First-principles data

PBEsol run on ferroelectric LiNbO3 (space group R3c) finished: computed band gap = 3.50 eV [measured: band gap = 4.2 eV (trigonal, single crystal)]
HISS+SOC run on BaCaMg (space group I4mm, #107) finished: computed band gap = 0.00 eV
evGW0@r2SCAN run on InMnGaF6 (space group P312, #149), -1.5% isotropic strain within the (0001) plane finished: computed band gap = 6.71 eV
HSE06 run on ScPt2Ga (space group P4/mmm, #123) finished: computed band gap = 0.00 eV
LDA run on Sn3SSe2Te3 (space group P3m1, #156), constrained to the Pt3SSe2Te3 lattice finished: computed band gap = 0.00 eV
HSE06 run on full-Heusler MnCo2Sn, [110] axis strained uniaxially by -3% finished: computed band gap = 0.00 eV
HSE06 run on Sn2AsS (space group R-3m, #166), [11-20] axis strained uniaxially by -3.6% finished: computed band gap = 0.00 eV
r2SCAN run on Cs2SrMnI6 (space group Fm-3m, #225) finished: computed band gap = 2.95 eV